formula  symmetry  case  functional  calculated minimum direct energy gap [eV]
Mg2Zn3Se4Te(11-20) slab  R3m, rhombohedral  6.2 Å thick film  hybrid DFT (HSE06)  3.049